At the HSE06 hybrid DFT level, a nearest-neighbor Al_{Hf}–Al_{Hf} pair in monoclinic HfO2 (remark: shallow levels aren't counted) shows a most negative stable charge state of -2 e.